Q: What does transition-state theory on r2SCAN+rVV10 (no better than guessing on published processes) give for the initial uptake of bis(ethylcyclopentadienyl)ruthenium after the inhibitor (dimethylamino)trimethylsilane (100 Pa; a layer with a one-molecule gap in each cell wherever it stays, which leaves SiOCH with none) on TiN(111), with a full layer of NH in the places of the next N versus methylated amorphous SiO2 (a model of SiOCH), with 2.8 Si-CH3 and 1.4 OH per nm² (precursor at 10 Pa) (remark: this method missed its lab check on sticking probabilities; first steps on ideal surfaces, not a film's selectivity; one patch of a glass that a learned potential made; the limits are for a further step that takes 1 s or no time; the slab may have a lower form; this approach missed its lab check on selectivity; uptake on NH-covered TiN may be too low; uptake on SiOCH may be too high)?
A: The lower limit of log10 of the uptake rate on NH-covered TiN over that on SiOCH (150 °C) is -10.7 and the upper limit of log10 of the uptake rate on NH-covered TiN over that on SiOCH (150 °C) is -6.8.